Simulation summary

At the r²SCAN level, intermetallic Nb7Ru in I4/mmm shows a C11 of 272 GPa, a C12 of 179 GPa, a C13 of 136 GPa, a C33 of 300 GPa, a C44 of 48.3 GPa and a C66 of 97.3 GPa.

According to r²SCAN, lithium zinc rhenium nitride (LiZn2ReN4) in Pmn2_1 has a size of the Zn NMR quadrupolar coupling CQ of 2.25 MHz, a highest zero-field quadrupole resonance frequency of the Zn nuclei of 0.601 MHz, an EFG Vzz (Re) of -8.70 ×10²¹ V/m², an asymmetry parameter η of the Re EFG tensor of 0.40, a size of the Re NMR quadrupolar coupling CQ of 408 MHz and a highest zero-field quadrupole resonance frequency of the Re nuclei of 119 MHz.

According to r²SCAN, PtGeSi in P21/c has a reflection dip wavelength λ_dip of 470 nm and a reflectivity at the dip wavelength of 41 %.

At the r2SCAN+rVV10 level, KLi2AgI4 in I-42m shows a size of the Li NMR quadrupolar coupling CQ of 0.142 MHz, a highest zero-field quadrupole resonance frequency of the Li nuclei of 0.071 MHz, an EFG Vzz (Ag) of 1.31 ×10²¹ V/m², an asymmetry parameter η of the Ag EFG tensor of 0.00, an EFG Vzz (I) of -12.2 ×10²¹ V/m² and an asymmetry parameter η of the I EFG tensor of 0.21.